DFT results

BaSrScNbO6 (P4/nmm, no. 129)
functional: PBE
crystal density: 5.446 g/cm^3
nearest-neighbor distance averaged over all atoms: 2.167 Å
lattice parameter a: 5.810 Å
lattice constant c: 8.288 Å
average distance between Ba and its 12 nearest neighbours: 2.917 Å
average distance between Sr and its 12 nearest neighbours: 2.929 Å

cadmium aluminum selenide (Fd-3m, no. 227)
functional: LDA
crystal density: 5.173 g/cm^3
nearest-neighbor distance averaged over all atoms: 2.553 Å
lattice parameter a: 10.74 Å
average distance between Se and its 4 nearest neighbours: 2.556 Å
lab value: density 5.13 g/cm³ (spinel, high-pressure phase, made at 4.5 GPa and 400 C, X-ray density), a = 10.77 Å (spinel, high-pressure phase, made at 4.5 GPa and 400 C)

InAlO3 (C2/m)
functional: PBEsol
crystal density: 5.324 g/cm^3
nearest-neighbor distance averaged over all atoms: 1.843 Å
lattice parameter a: 12.84 Å
lattice parameter b: 3.172 Å
lattice constant c: 5.926 Å
β (conventional cell): 101.2 degrees

ordered Sn0.5Ge0.25Si0.25O2 (C2, no. 5)
functional: r2SCAN
crystal density: 4.079 g/cm^3
nearest-neighbor distance averaged over all atoms: 1.734 Å
lattice parameter a: 7.066 Å
lattice parameter b: 7.080 Å
lattice constant c: 7.587 Å
β (conventional cell): 90.40 degrees

NbV2MoO6 (R3)
functional: PBEsol
remark: doubtful
crystal density: 6.237 g/cm^3
nearest-neighbor distance averaged over all atoms: 2.005 Å
lattice parameter a: 4.839 Å
lattice constant c: 15.23 Å
average distance between V and its 6 nearest neighbours: 2.043 Å
average distance between Nb and its 6 nearest neighbours: 2.042 Å

Ba2SrHf3O9 (Cmmm)
functional: PBE
crystal density: 7.814 g/cm^3
nearest-neighbor distance averaged over all atoms: 2.264 Å
lattice parameter a: 5.935 Å
lattice parameter b: 17.79 Å
lattice constant c: 4.194 Å
average distance between Hf and its 6 nearest neighbours: 2.097 Å

In2AlGaSe2Te2 (Pm)
functional: PBE+D3(BJ)
crystal density: 5.204 g/cm^3
nearest-neighbor distance averaged over all atoms: 2.581 Å
lattice parameter a: 7.003 Å
lattice parameter b: 4.031 Å
lattice constant c: 8.676 Å
β (conventional cell): 105.5 degrees

PtIr2Au3 (P4mm, no. 99)
functional: LDA
crystal density: 20.95 g/cm^3
nearest-neighbor distance averaged over all atoms: 2.715 Å
lattice parameter a: 2.766 Å
lattice constant c: 12.13 Å
average distance between Ir and its 12 nearest neighbours: 2.729 Å

ordered Na0.25Li0.75H (Pm-3m, no. 221)
functional: r2SCAN
crystal density: 1.018 g/cm^3
nearest-neighbor distance averaged over all atoms: 2.136 Å
lattice parameter a: 4.273 Å
average distance between Na and its 6 nearest neighbours: 2.136 Å
average distance between Li and its 6 nearest neighbours: 2.136 Å

Y2BiNbO7 (Imma, no. 74)
functional: PBE
crystal density: 6.333 g/cm^3
nearest-neighbor distance averaged over all atoms: 2.123 Å
lattice parameter a: 7.474 Å
lattice parameter b: 7.663 Å
lattice constant c: 10.84 Å
average distance between Nb and its 6 nearest neighbours: 1.983 Å

ordered Ge0.5Sn2Si0.5N4 (Pm, no. 6)
functional: PBEsol
crystal density: 5.531 g/cm^3
nearest-neighbor distance averaged over all atoms: 1.893 Å
lattice parameter a: 8.486 Å
lattice parameter b: 3.270 Å
lattice constant c: 8.527 Å
β (conventional cell): 119.3 degrees

ordered Cd0.25Mg0.25Zn0.5S0.75Se0.25 (Cm, no. 8)
functional: r2SCAN
crystal density: 4.090 g/cm^3
nearest-neighbor distance averaged over all atoms: 2.403 Å
lattice parameter a: 7.922 Å
lattice parameter b: 7.962 Å
lattice constant c: 5.698 Å
β (conventional cell): 90.05 degrees